First-principles data

With DFT (r2SCAN), we obtain for LaAuAl3 [No. 107] (on the lattice of LaCuAl3) a density of states within about 0.2 eV of the Fermi level of 0.232 states/eV per atom.
With SCAN, we obtain for W2VCrN4 [No. 25] a density of states within about 0.4 eV of the Fermi level of 0.515 states/eV per atom.